DFT results

bare W(110), reaction Hf(MeCp)2Me(OMe) → Hf(MeCp)2(OMe)* + Me* (Hf(MeCp)2Me(OMe) = methoxo(methyl)bis(methylcyclopentadienyl)hafnium) at a full inhibitor layer of ethanol (bound by EtOH → C2H5O* + ½ H2; 6.7 per nm²), less one molecule per cell,, 1.48 nm² cell | r²SCAN+rVV10 (remark: an unconfirmed saddle; the reference layer relaxed to a lower form) | Bader charge on the reacting W atom in the transition state 0.34 e | Bader charge on the reacting Hf atom in the transition state 2.06 e | Bader charge on the reacting C atom in the transition state -0.44 e